Computed values

When MgZn6O7 (C2/m) (uniaxial strain ε = +2.4% along [010]) is calculated with GGA-PBEsol, the lattice constant a is 12.99 Å, the lattice constant b is 3.091 Å, the lattice constant c is 7.345 Å, the density is 6.402 g/cm³, the mean distance to the nearest neighbour is 2.103 Å and the shortest distance from Zn to its first shell of neighbours is 2.099 Å.